solid In(Me)3, molecular crystal, space group P42/n, 8 formula units per primitive cell | rev-vdW-DF2 (remark: the crystal has an imaginary mode) | mean r(In–C) 2.199 angstrom | nearest C–H distance between neighboring molecules 2.68 angstrom | shortest intermolecular d(H···H) 2.33 angstrom | shortest intermolecular d(C···C) 3.59 angstrom | nearest In–C distance between neighboring molecules 2.99 angstrom